With r2SCAN meta-GGA, we obtain for Fe<sub>2</sub>GeS<sub>4</sub> in I-42m, No. 121 a bulk modulus K of 43 GPa. Calculations on Hf<sub>2</sub>Ca<sub>3</sub>O<sub>7</sub> in Cmc2<sub>1</sub>, No. 36 with HSE06 hybrid DFT yield a magnetization M of 0.00 μ_B/atom. Calculations on Ga<sub>3</sub>MgNa<sub>2</sub>F<sub>12</sub> in P-1, No. 2 with r2SCAN meta-GGA yield a volume of 12.7 A^3/atom. Calculations on WBSe<sub>3</sub> in P-3m1, No. 164 (carriers: holes) with a model fitted to full electron-phonon transport (PBEsol, on bands fitted to HSE06's, with spin-orbit coupling) yield a peak directionally averaged thermoelectric power factor for holes, predicted by a model fit to full matrix elements of 18 μW/(cm K²). With r²SCAN+U, we obtain for BaCoS<sub>2</sub>O<sub>8</sub> in C2/m, No. 12 a calculated energy gap of 3.81 eV. Calculations on Mn2PtO6 in Pbcn with r²SCAN+U yield a formation energy per atom of -1.44 eV atom⁻¹. Calculations on Pb<sub>2</sub>TlBr<sub>5</sub> in I4/mcm, No. 140 with r²SCAN+rVV10 yield a bulk modulus K of 25 GPa. Calculations on BiThSb in I4/mmm, No. 139 with r²SCAN+rVV10 yield a formation energy per atom of -0.82 eV atom⁻¹. Calculations on GeB<sub>4</sub>O<sub>7</sub> in Pmn2<sub>1</sub>, No. 31 (start: r²SCAN, carriers: holes) with G0W0@r²SCAN, with spin-orbit coupling where it matters, at 300 K yield a G0W0 hole density-of-states effective mass of 2.31 m0. With HSE06 hybrid DFT, we obtain for NbTiDyO<sub>6</sub> in P2<sub>1</sub>/c, No. 14 (remark: 4f levels left out) a calculated energy gap of 4.97 eV. Calculations on GaYPr<sub>6</sub> in P4/mmm, No. 123 with r2SCAN meta-GGA yield a volume of 34.1 A^3/atom. Calculations on wolframite-type WMgO<sub>4</sub> in P2/c, No. 13 with r²SCAN+U yield a magnetization M of 0.00 μ_B/atom.